Q: What does LDA give for ZrSnO4 (space group Cmmm) (remark: doubtful: it includes the strain energy of another functional's geometry)?
A: The E_f is -2.9 eV atom⁻¹.

Q: What does LDA give for PtSn2HfS8 (space group C2/m) (remark: doubtful: it includes the strain energy of another functional's geometry)?
A: The E_f is -0.8 eV atom⁻¹.

Task: estimate the r2SCAN result for ZnCdMgTe3 (space group Cm).
Answer: E_f -0.7 eV atom⁻¹

Q: What does HSE06 give for RuWTa2 (space group Fm-3m)?
A: The E_f is -0.4 eV atom⁻¹.

Task: estimate the LDA result for ordered ScSe0.5Te0.5 (space group R3m).
Answer: E_f -1.4 eV atom⁻¹

Task: estimate the RPA@r²SCAN result for RhNaS2 (space group R-3m).
Answer: E_f -1.0 eV atom⁻¹

Q: What does PBEsol give for Ni2Pt4ZrHf (space group I4/mmm)?
A: The E_f is -0.9 eV atom⁻¹.

Q: What does PBEsol give for TaV2MoC4 (space group Pmm2)?
A: The E_f is -0.4 eV atom⁻¹.

Q: What does HSE06 give for Ag2Rh3Sb (space group P-3m1)?
A: The E_f is -0.1 eV atom⁻¹.

Q: What does MACE-MPA-0 (machine-learned potential) give for Y4Si3GeO14 (space group Pm)?
A: The E_f is -3.2 eV atom⁻¹.

Q: What does LDA give for Ga4AlN5 (space group R3m) (remark: doubtful: it includes the strain energy of another functional's geometry)?
A: The E_f is -1.0 eV atom⁻¹.

Task: estimate the r²SCAN+rVV10 result for AlMoN2 (space group I41/amd).
Answer: E_f -0.7 eV atom⁻¹